Within DFT (LDA), intermetallic IrRhAl₂ (space group #225) is found to have a mean atomic volume of 13 Å³ per atom.

ZnInAlSeTe₃ (space group #1) was studied in SevenNet-l3i5 (machine-learned potential), where its lowest q = 0 optical phonon frequency ν_opt (minus sign if imaginary) equals 57.96 cm-1.

lutetium (space group #194) (+1% equibiaxial strain in (112̄0)) was studied in hybrid DFT (HSE06) (remark: without LO-TO splitting), where its highest phonon wavenumber at q = 0 (without LO–TO splitting) equals 119 cm-1.

Within SCAN+rVV10, calcium lanthanum oxide (Ca₂LaO₃) (space group #164) is found to have an electronic density of states near the Fermi level (within about 0.2 eV) of 0.205 states/eV per atom.

Within MS-PBEl, tungsten indium oxide (WInO₄) (space group #65) is found to have an electronic density of states near the Fermi level (within about 0.2 eV) of 0.199 states/eV per atom.

Within PET-OMat-S (machine-learned potential), cobalt aluminum gallium germanide (Co₄AlGa₂Ge) (space group #47) is found to have a bulk modulus of 164 GPa.

manganese iron silicide (Mn₂FeSi) (space group #123) (constrained to the Mn₂FeZn lattice) was studied in DFT (LDA), where its magnetization M equals 0.9 μB per atom.

BaSrAlTaO₆ (space group #216) was studied in DFT (PBEsol), where its ε∞ (isotropic average) equals 4.563, its n_avg (long-wavelength limit, mean over directions) equals 2.136 and its birefringence (ne − no) equals 0.000.

Within DFT (r2SCAN), Ca₂OS (space group #166) is found to have a mean atomic volume of 18 Å³ per atom.

Within r²SCAN+D3(BJ), YHgNS (space group #166) is found to have an E_f of -0.7 eV atom⁻¹.

NaSnGaF6 (space group P3) was studied in TASK (remark: doubtful), where its me* equals 1.47 m0.

Rb₂SnGeSbBi (space group #8) was studied in PET-OMat-S+D3(BJ) (machine-learned potential), where its vt (polycrystal) equals 1.577 km/s and its elastic Debye temperature θD equals 156.9 K.